{"compound": "hexagonal LiTaSe2", "space_group": "P-6m2, hexagonal", "method": "optB88-vdW", "ΔE_f [eV atom⁻¹]": -0.97}
{"compound": "TaPtAl", "space_group": "F-43m", "system": "-3.6% uniaxial strain along [110]", "method": "DFT-LDA", "average volume per atom [Å^3/atom]": 17.5}
{"compound": "orthorhombic ZrVCo", "space_group": "Imma, orthorhombic", "method": "MS1", "remark": "doubtful: the cell and its end members may not have kept one structure", "mixing energy relative to V2Co and Zr2Co in the I4/mcm structure [meV/atom]": -50.84}
{"compound": "monoclinic In3GaP3As", "space_group": "Cm, monoclinic", "system": "+2.4% biaxial strain in (001), no Poisson relaxation", "method": "PET-MAD-S 1.6 (machine-learned potential)", "lowest optical-branch frequency at the BZ center (negative for an imaginary mode) [cm-1]": 57.64}
{"compound": "tetragonal WMoVCrC2", "space_group": "P4mm, tetragonal", "method": "MACE-MPA-0 (machine-learned potential)", "Hill shear modulus [GPa]": 146.1, "Young's modulus (Voigt–Reuss–Hill average) [GPa]": 385.9, "c11 [GPa]": 536.7, "c12 [GPa]": 337.9, "c13 [GPa]": 208.8, "c33 [GPa]": 638.3}
{"compound": "tetragonal YBaCuFeO5", "space_group": "P4mm, tetragonal", "system": "-1% axial strain in the [001] direction", "method": "r2SCAN meta-GGA", "remark": "not the ground state", "strain averaged over the two transverse directions [%]": 0.157}
{"compound": "orthorhombic La2NiCu", "space_group": "Amm2, orthorhombic", "method": "DFT (PBEsol)", "resistivity ρ at 300 K [μΩ-cm]": 90.0}
{"compound": "hexagonal calcium telluride (CaTe)", "space_group": "P6_3/mmc, hexagonal", "system": "+1.5% axial strain in the [1-100] direction", "method": "PET-OMat-S+D3(BJ) (machine-learned potential)", "strain-induced change in total energy [meV/atom]": 1.141, "applied uniaxial stress (σ > 0 for tension) [GPa]": 0.767}
{"compound": "orthorhombic Cd2Zn3S3Se2", "space_group": "Imm2, orthorhombic", "method": "TASK", "computed direct band gap [eV]": 2.647}
{"compound": "cubic VCr2", "space_group": "Fd-3m, cubic", "method": "HSE06 hybrid DFT", "average volume per atom [Å^3/atom]": 12.1}
{"compound": "monoclinic ZrTaMoSi6", "space_group": "P2, monoclinic", "method": "SCAN+rVV10", "average DOS within approximately ±0.2 eV of the Fermi level [states/eV per atom]": 0.279}
{"compound": "orthorhombic Hf4N3O", "space_group": "Cmmm, orthorhombic", "method": "MACE-MPA-0 (machine-learned potential)", "bulk elastic modulus [GPa]": 256}
{"compound": "cubic LiYPtSn", "space_group": "F-43m, cubic", "method": "DFT (PBEsol)", "m_h* (harmonic average over directions) [mₑ]": 0.266, "Hill shear modulus [GPa]": 57.09, "Young's modulus (Voigt–Reuss–Hill average) [GPa]": 144.9, "c11 [GPa]": 155.0, "c12 [GPa]": 79.58}
{"compound": "monoclinic Y2ScCu3O6", "space_group": "C2/m, monoclinic", "method": "DFT (PBEsol)", "remark": "without LO-TO splitting", "top zone-centre optical mode [cm-1]": 682}
{"compound": "orthorhombic Nb5Cr", "space_group": "Cmmm, orthorhombic", "system": "20 GPa", "method": "HSE06 hybrid DFT", "remark": "without LO-TO splitting", "top zone-centre optical mode [cm-1]": 294}
{"compound": "monoclinic Sc6NiRu2Ir3", "space_group": "C2/m, monoclinic", "system": "+1% axial strain in the [010] direction", "method": "CHGNet 0.3.0 (machine-learned potential)", "lowest optical-branch frequency at the BZ center (negative for an imaginary mode) [cm-1]": -30.98}
{"compound": "triclinic BaPtTe6", "space_group": "P-1, triclinic", "method": "SevenNet-l3i5 (machine-learned potential)", "average volume per atom [Å^3/atom]": 43.8}
{"compound": "Sr4Te3", "space_group": "R-3m", "system": "at 1 GPa", "method": "HSE06 hybrid DFT", "average volume per atom [Å^3/atom]": 39.8}
{"compound": "orthorhombic AuAlS2", "space_group": "Pccm, orthorhombic", "method": "DFT-LDA", "remark": "doubtful: it relaxed to a cell whose proportions differ from the given one's by over 8%", "computed E_g [eV]": 0.92}
{"compound": "brownmillerite Sr2In2O5", "space_group": "Ima2", "system": "+2.4% biaxial strain in the (100) plane", "method": "DFT (PBEsol)", "remark": "doubtful", "mean electronic dielectric constant ε_∞": 4.376, "polarization-averaged long-wavelength refractive index": 2.092}
{"compound": "cubic NaAgTe", "space_group": "F-43m, cubic", "method": "PET-MAD-S 1.6 (machine-learned potential)", "ΔE_f [eV atom⁻¹]": -0.60}
{"compound": "rhombohedral magnesium germanium nitride (MgGeN2)", "space_group": "R-3m, rhombohedral", "method": "PET-OMAD-S (machine-learned potential)", "average volume per atom [Å^3/atom]": 9.5}
{"compound": "monoclinic Zr2HfNbSe8", "space_group": "C2/m, monoclinic", "method": "optB88-vdW", "average DOS within approximately ±0.4 eV of the Fermi level [states/eV per atom]": 0.361}
{"compound": "Ag4Al", "space_group": "C2/m", "method": "r2SCAN meta-GGA", "ΔE_f [eV atom⁻¹]": -0.03}